{"formula": "Ga diffusion along the Σ5 (210)[001] symmetric tilt grain boundary in fcc Cu", "xc": "PBEsol", "remark": "the same calculation in r2SCAN missed its lab check", "segregation energy, E_seg, with respect to the most stable bulk site in Cu (negative for attraction) [eV]": -0.22}